Simulation summary

GaLi2O4Rh (P2/m, monoclinic)
functional: DFT-PBEsol
electron band mass: 1.02 m_0

RbKAgP (P21/m)
functional: DFT-r2SCAN
electron band mass: 0.39 m_0

O3Pb2Zn (Immm, orthorhombic)
functional: DFT (LDA)
electron band mass: 0.18 m_0

Ag3AuLi4S4 (C2/m, monoclinic)
functional: DFT-r2SCAN
electron band mass: 0.52 m_0